DFT results

We ran GGA-PBE on Al1 Cu1 Ni1 (I4mm) and found that its mean atomic volume is 12.2 Å3/atom.
We ran GGA-PBE on scheelite-type SrMoO4 (I41/a) and found that its calculated bandgap is 3.71 eV.
When a neutral Y vacancy defect (Vac(Y)) in Ga2 N3 Y1 (P3m1) (24-atom host supercell, chemical potentials taken from the elemental phases) is calculated with PET-OMat-S (machine-learned potential), the formation energy E_f is 4.82 eV.
When a sheet of Ge2 Se1 Te1 is calculated with r²SCAN, the calculated bandgap is 1.10 eV.
We ran LDA on the (100) face of Mo1 Si4 W1 (C2/m) (film thickness 15.6 Å) (remark: doubtful: it includes the strain energy of another functional's geometry) and found that its surface energy per unit area is 2.74 J m-2.
When C3 Nb2 Ta1 (P-3m1) is calculated with GGA-PBE (remark: doubtful: it includes the strain energy of another functional's geometry), the E_f is -0.65 eV atom⁻¹.
When the (110) face of rock-salt SnTe (film thickness 11.3 Å) is calculated with MACE-MPA-0 (machine-learned potential), the surface energy per unit area is 0.29 J m-2.
When CuRu3 (Pm-3m) is calculated with BLYP (remark: doubtful: it includes the strain energy of another functional's geometry), the enthalpy of mixing ΔH_mix with respect to pure Fm-3m copper and Fm-3m ruthenium is 255.2 meV/atom.
When Br on the Te site (Br(Te)) in Ga1 Se1 Te1 Tl1 (R3m) (substitution level 1/7) is calculated with r²SCAN+rVV10 (remark: doubtful: it includes the strain energy of another functional's geometry), the ΔE_sub is 0.52 eV.
We ran HSE06@PBE on F1 H2 La1 (P6/mmm) and found that its calculated min. direct gap is 3.305 eV.
We ran GGA-PBEsol on a neutral Pt-on-Ni antisite (site 4 of 5) in IrPt2Ni5Si8 (Pm) (32-atom cell) and found that its avg. 1NN radial relaxation around the defect (+ outward, − inward) is 0.065 Å and its maximum host-atom displacement is 0.109 Å.
When I on the Se site (I(Se)) in O2 Sc2 Se1 (I4/mmm) (substitution level 1/5) is calculated with WC (remark: doubtful: it includes the strain energy of another functional's geometry), the ΔE_sub is 0.86 eV.